We ran DFT (r2SCAN) on neutral silicon on the copper site in CuZrSi₂ in P4/nmm (pure-element reservoirs, 32-atom supercell) and found that its E_f is 0.2 eV. When a neutral missing mercury atom (next to 2 S and 2 Se) in Hg₃S₂Se in Cm (pure-element reservoirs, 36-atom supercell) is calculated with DFT (PBEsol), the E_f is 2.2 eV. When a neutral native tin interstitial in Sn₃Sb₄ in P4̄3m (28-site supercell, μ_Sb at the Sb-rich limit) is calculated with DFT (r2SCAN), the E_f is 1.7 eV. When a neutral missing silver atom in Ga₂Ag₂STe₃ in C2 (pure-element reservoirs, 32-atom supercell) is calculated with DFT (r2SCAN), the E_f is 0.8 eV. We ran SOGGA on neutral boron on the aluminum site in AlMg₃B₈ in P6/mmm (pure-element reservoirs, 48-atom supercell) and found that its E_f is 3.2 eV. We ran r2SCAN+SOC on neutral aluminum on the silver site in Al₃Ag₂La in P6/mmm (pure-element reservoirs, 36-atom supercell) (remark: doubtful: it includes the strain energy of another functional's geometry) and found that its E_f is 0.5 eV. When neutral antimony on the arsenic site (site 3 of 3) in Ga₂In₄As₃Sb₃ in Pm (pure-element reservoirs, 24-atom supercell) is calculated with hybrid DFT (HSE06) (remark: doubtful: it includes the strain energy of another functional's geometry), the E_f is 0.2 eV. We ran rVV10 on a neutral Ti vacancy in ZrTiTe4 in P2/m (48-atom cell, from the pure elements) and found that its E_f is 3.2 eV. We ran GAM on neutral fluorine in an interstitial position in In₈Se₇S in P3m1 (pure-element reservoirs, 48-atom supercell) (remark: doubtful: it includes the strain energy of another functional's geometry) and found that its E_f is -2.5 eV. We ran DFT (r2SCAN) on a neutral W vacancy (site 2 of 2) in TaNbW2Co12 in P3m1 (48-atom cell, from the pure elements) (remark: doubtful: the cells may be in different spin or electronic states, so their differences needn't come from the stated change) and found that its E_f is 1.6 eV. We ran PET-OMAD-S (machine-learned potential) on neutral molybdenum on the selenium site (site 2 of 3) in Mo₂Se₃Te in P3m1 (pure-element reservoirs, 24-atom supercell) (remark: doubtful: it includes the strain energy of another functional's geometry) and found that its E_f is 4.9 eV. We ran DFT (PBEsol) on a neutral missing lanthanum atom (9-fold site) in W₂La₃N₆ in I4/mmm (pure-element reservoirs, 33-atom supercell) and found that its E_f is 3.8 eV. When a neutral native oxygen interstitial in Zn₃CdMg₃O₇ in Cm (pure-element reservoirs, 28-atom supercell) is calculated with DFT (PBEsol), the E_f is 1.2 eV. We ran LAK on a neutral missing tungsten atom in WTaS₄ in P6̄m2 (pure-element reservoirs, 24-atom supercell) (remark: doubtful: it includes the strain energy of another functional's geometry) and found that its E_f is 6.1 eV. We ran hybrid DFT (HSE06) on a neutral missing titanium atom (site 1 of 3) in Al₂Ti₅N₃ in R3̄m (pure-element reservoirs, 40-atom supercell) (remark: doubtful: it includes the strain energy of another functional's geometry) and found that its E_f is 3.5 eV. When neutral silicon on the ruthenium site (12-fold site) in Ru₇Zr₄Si₆ in Im3̄m (pure-element reservoirs, 34-atom supercell) is calculated with PET-MAD-S 1.6 (machine-learned potential), the E_f is -0.3 eV. We ran DFT (r2SCAN) on a neutral Sc-on-Cu antisite in ScRhCu4 in F-43m (24-atom cell, from the pure elements) and found that its E_f is 0.1 eV. When a neutral missing selenium atom in HfSe in P6₃/mmc (36-site supercell, μ_Se at the Se-rich limit) is calculated with MACE-MPA-0 (machine-learned potential), the E_f is 3.3 eV. When a neutral missing lanthanum atom in NiIr₃La₂P₄ in P4̄m2 (pure-element reservoirs, 40-atom supercell) is calculated with hybrid DFT (HSE06) (remark: doubtful: it includes the strain energy of another functional's geometry), the E_f is 5.4 eV. When neutral selenium on the antimony site (site 1 of 2) in Sb₂SnSe₅ in P1 (pure-element reservoirs, 32-atom supercell) is calculated with r2SCAN+D3(BJ) (remark: doubtful), the E_f is 1.3 eV. We ran hybrid DFT (HSE06) on a neutral Se interstitial in CsNaSe in P4/nmm (24-atom cell, from the pure elements) (remark: doubtful: it includes the strain energy of another functional's geometry) and found that its E_f is 0.6 eV. When neutral bismuth on the barium site in BiSn₃Mg₄Ba₂ in P4̄m2 (pure-element reservoirs, 30-atom supercell) is calculated with BEEF-vdW (remark: doubtful: it includes the strain energy of another functional's geometry), the E_f is 2.8 eV. We ran DFT (r2SCAN) on neutral copper in an interstitial position in CsB₃H₃ in Fm3̄m (pure-element reservoirs, 28-atom supercell) and found that its E_f is 4.0 eV. We ran PET-OMat-S (machine-learned potential) on a neutral Ga vacancy (site 1 of 2) in InGa4Te7 in Pmn21 (24-atom cell, from the pure elements) and found that its E_f is 1.7 eV.